crystal; case; theory; remark; result
In0.5Al0.25Ga0.25As/InxGa1−xAs (x = 0.8125) heterojunction grown on InP(001); -; HSE06+SOC; -; "Ec(In0.8125Ga0.1875As) - Ec(In0.5Al0.25Ga0.25As) -0.367 eV; Ev(In0.5Al0.25Ga0.25As) - Ev(In0.8125Ga0.1875As) -0.225 eV; computed bandgap of In0.5Al0.25Ga0.25As 1.013 eV; computed bandgap of In0.8125Ga0.1875As 0.421 eV"
AuAl2 deposited on c-BN(001); -; DFT (r2SCAN); -; γ_int 2.89 J m-2
V2AlC deposited on CdTe(001); -; DFT (r2SCAN); -; γ_int 0.69 J m-2
Al3Sc(111) on La2O3(0001) (A-type sesquioxide structure); -; r²SCAN+rVV10; -; interface distance d_int 2.05 Å
Pn-3m SiC2N4(110) on I-42d ZnGeP2(110); -; r²SCAN+rVV10; -; "work of separation (WoS) 0.39 J m-2; minimum atom–atom distance between film and substrate 1.90 Å; interfacial dipole -0.38 eV"
cubic Ca4Al6O13(100) with a cubic KZnF3(100) overlayer; -; r²SCAN+rVV10 with HSE06 band edges; -; "Ev(KZnF3) - Ev(Ca4Al6O13) 0.13 eV; Ec(KZnF3) - Ec(Ca4Al6O13) 0.91 eV"
orthorhombic CoGe2(110) on a cubic CrN(100) substrate; -; r²SCAN+rVV10; -; "minimum atom–atom distance between film and substrate 1.85 Å; interfacial dipole 0.57 eV"
ML MoS2 supported on Ru(10-10); -; r²SCAN+rVV10; -; "Wad (unrelaxed) 1.881 J m-2; vertical distance between the monolayer and the surface 2.183 Å; contact work function 4.826 eV; E_vac(with sheet) − E_vac(without sheet) 0.155 eV"
cubic Ac(111)/monoclinic ZnSiO3(110); -; r²SCAN+rVV10 with HSE06 band edges; this method failed a lab check: a barrier's change between two metals on one substrate; "n-type SBH 1.31 eV; p-type SBH 4.24 eV"
orthorhombic BaGeO3(001) on a tetragonal Bi2O2Te(112) substrate; -; r²SCAN+rVV10; -; "work of separation (WoS) 0.70 J m-2; minimum atom–atom distance between film and substrate 2.34 Å; interfacial dipole -1.44 eV"
HfH2 deposited on 3C-SiC(100); -; DFT (r2SCAN); -; γ_int 1.53 J m-2
orthorhombic CuTe(001) on a tetragonal PbTiO3(100) substrate; -; r²SCAN+rVV10; this method failed a lab check: work of separation; work of separation (WoS) 0.41 J m-2
crystalline Ti3MoN4 on amorphous HfO2 with 7 O/nm² between them; -; DFT (r2SCAN); "a learned potential made the glass; this method failed its lab check"; effective gate work function φm,eff 5.642 eV
Ag(110) contact on GaAs(110) with As replaced by Te at the interface; 2D concentration of 2.2×10¹⁴ atoms per cm²; DFT (r2SCAN); "the reference site may not be converged; a lone dopant may differ; an idealized interface; this method failed its lab check on Si and Ge"; energy of segregation to the interface from within GaAs -1.32 eV
monolayer GaSe on Os(0001); -; r²SCAN+rVV10 with HSE06 band edges; this method failed a lab check: a barrier's change between two contacts, against spectra; "n-type SBH 0.833 eV; p-type SBH 2.155 eV"
tetragonal TaAs(001) on an orthorhombic AlInN2(010) [wurtzite (10-10)] substrate; -; r²SCAN+rVV10; -; "minimum atom–atom distance between film and substrate 1.98 Å; interfacial dipole 0.64 eV"